| Crystal | Space group | System | Method | Result | observed |
|---|---|---|---|---|---|
| CrB-type YSi | Cmcm | - | r2SCAN | calculated density 4.47 g/cc; atomization energy per atom 5.29 eV per atom; DOS at the Fermi level 0.476 per eV per atom | density = 4.54 g/cm³ (BCr type) |
| RaFe2O3(OH)2·9H2O | P-1 | - | r2SCAN+U+rVV10 | calculated density 3.09 g/cc; decomposition energy (negative if stable) 33 meV/atom | - |
| ordered Cd0.5Zn0.5SnSb2 | I-4m2 | - | r2SCAN+rVV10 | calculated density 7.09 g/cc; decomposition energy (negative if stable) 145 meV/atom; atomization energy per atom 2.56 eV per atom; DOS at the Fermi level 0.53 per eV per atom | - |
| Ag2AlSn3Ge3 | P-3m1 | - | r2SCAN | calculated density 6.05 g/cc; decomposition energy (negative if stable) 69 meV/atom; atomization energy per atom 3.37 eV per atom; DOS at the Fermi level 0.15 per eV per atom | - |
| W2FeSn | P-4m2 | - | r2SCAN | calculated density 12.52 g/cc; decomposition energy (negative if stable) 76 meV/atom; atomization energy per atom 5.89 eV per atom | - |
| MgSiO3 (magnesium metasilicate) | P63/mmc | - | r2SCAN | calculated density 3.59 g/cc; decomposition energy (negative if stable) 302 meV/atom; atomization energy per atom 5.75 eV per atom | MgSiO3 (phase not stated): density = 3.21 g/cm³ (293 K) |
| orthorhombic copper germanate | - | - | r2SCAN+U+rVV10 | calculated density 5.26 g/cc; decomposition energy (negative if stable) 43 meV/atom | density = 5.11 g/cm³ |
| Fe3Al | Pm-3n | - | r2SCAN | calculated density 6.57 g/cc; decomposition energy (negative if stable) 81 meV/atom; atomization energy per atom 4.50 eV per atom; DOS at the Fermi level 0.50 per eV per atom | Fe3Al (DO3, Fm-3m): density = 6720 kg/m³ (nominal Fe3Al, alloy listed with about 2.5 wt% Cr and 1 wt% Nb) |
| MnCoGa2 | R-3m | - | r2SCAN | calculated density 7.55 g/cc; atomization energy per atom 3.45 eV per atom; DOS at the Fermi level 0.37 per eV per atom | - |
| Nb2Ni3P4 | P2/m | - | r2SCAN+rVV10 | calculated density 6.24 g/cc; decomposition energy (negative if stable) 85 meV/atom; atomization energy per atom 5.44 eV per atom; DOS at the Fermi level 0.60 per eV per atom | - |
| Cs3FeI4BrF | Pc | - | r2SCAN+U | calculated density 4.09 g/cc | - |
| MgScVS4 | P4122 | - | r2SCAN+rVV10 | calculated density 2.92 g/cc; atomization energy per atom 5.01 eV per atom | - |
| BaAlRhO4 | P21/m | - | r2SCAN | calculated density 5.87 g/cc; decomposition energy (negative if stable) 68 meV/atom; atomization energy per atom 5.59 eV per atom | - |
| Sc2W2C3 | C2/m | no spin | r2SCAN | calculated density 9.05 g/cc; atomization energy per atom 7.20 eV per atom; DOS at the Fermi level 0.277 per eV per atom | - |
| ordered CsGe0.5Si0.5 | P-42c | - | r2SCAN | calculated density 3.80 g/cc; decomposition energy (negative if stable) 0 meV/atom; atomization energy per atom 2.72 eV per atom | - |
| Fe2SeS2 | P1 | - | r2SCAN+rVV10 | calculated density 5.44 g/cc; decomposition energy (negative if stable) 187 meV/atom; atomization energy per atom 4.06 eV per atom | - |
| Nb3InBi | P4/nmm | - | r2SCAN+rVV10 | calculated density 9.34 g/cc; decomposition energy (negative if stable) 38 meV/atom; atomization energy per atom 5.16 eV per atom; DOS at the Fermi level 0.62 per eV per atom | - |
| ZnSc2CrO6 | C2/c | - | r2SCAN+U | calculated density 3.97 g/cc; decomposition energy (negative if stable) 225 meV/atom | - |
| HfCu23Al8 | Fm-3m | - | r2SCAN | calculated density 7.70 g/cc; decomposition energy (negative if stable) 73 meV/atom; atomization energy per atom 4.05 eV per atom; DOS at the Fermi level 0.39 per eV per atom | - |
| CaMg3Te4 | R-3m | - | r2SCAN+rVV10 | calculated density 4.72 g/cc; decomposition energy (negative if stable) 39 meV/atom; atomization energy per atom 3.42 eV per atom | - |
| Sr2ZnO2(SO4) | P21 | - | r2SCAN | calculated density 4.20 g/cc; atomization energy per atom 4.86 eV per atom | - |
| MgWAg2 | P4/nmm | - | r2SCAN | calculated density 10.25 g/cc; decomposition energy (negative if stable) 57 meV/atom; atomization energy per atom 3.92 eV per atom; DOS at the Fermi level 0.32 per eV per atom | - |
| MgSiO2(TeO3) | Pbcn | - | r2SCAN+rVV10 | calculated density 4.20 g/cc; decomposition energy (negative if stable) 27 meV/atom; atomization energy per atom 5.28 eV per atom | - |
| Zr3PtB3 | C2/c | no spin | r2SCAN | calculated density 8.60 g/cc; atomization energy per atom 6.87 eV per atom; DOS at the Fermi level 0.272 per eV per atom | - |